{"compound": "ThPtGe", "space_group": "P63mc", "method": "PBE", "net moment [μB/atom]": 0.00}
{"compound": "IrZnGa2", "space_group": "P42/mnm", "system": "spin polarisation off", "method": "PBE", "energy of formation [eV/atom]": -0.38}
{"compound": "KPSe2S", "space_group": "Immm", "method": "r2SCAN+rVV10", "energy of formation [eV/atom]": -0.66}
{"compound": "FeTa3S6", "space_group": "P6322", "method": "PBE", "density [g/cm³]": 7.88, "energy above competing phases [meV/atom]": -5, "cohesive energy [eV/atom]": 5.77, "states at Fermi level [per eV per atom]": 0.14}
{"compound": "Lu3CrO6", "space_group": "Ia-3", "method": "r2SCAN+U", "remark": "the magnetic order is undecided", "largest atomic moment [μB]": 2.54, "magnetisation [T]": 0.27, "lead of parallel spins over the best other order [meV per magnetic atom]": 0.0}
{"compound": "ReIrSi3", "space_group": "Pcca", "method": "r2SCAN", "net moment [μB/atom]": 0.00}
{"compound": "LiFeF4", "space_group": "Immm", "method": "r2SCAN+U", "largest atomic moment [μB]": 4.06, "magnetisation [T]": 0.00, "lead of parallel spins over the best other order [meV per magnetic atom]": -2}
{"compound": "BaAlSi", "space_group": "P-6m2", "method": "r2SCAN", "density [g/cm³]": 3.82, "energy above competing phases [meV/atom]": -31, "cohesive energy [eV/atom]": 3.90, "states at Fermi level [per eV per atom]": 0.47}
{"compound": "TlAl2SbO6", "space_group": "C2/m", "method": "r2SCAN+rVV10", "bulk modulus [GPa]": 77}
{"compound": "SrAlTaO5", "space_group": "C2/c", "method": "HSE06", "volume [Å³/atom]": 13.0}
{"compound": "Sr3Cd2Zn4Ga4Ge2", "space_group": "I4/mmm", "method": "r2SCAN", "volume [Å³/atom]": 21.1}
{"compound": "CsSr(N3)3", "space_group": "C2/c", "method": "r2SCAN", "energy of formation [eV/atom]": -0.22}